First-principles data

Calculations on C_i in B3 AlAs with HSE06 yield a closest carbon–arsenic distance, charge state +1 of 1.80 Å, a closest carbon–arsenic distance, charge state 0 of 1.85 Å, a closest carbon–aluminum distance, charge state -1 of 1.95 Å and a closest carbon–aluminum distance, charge state -2 of 1.91 Å.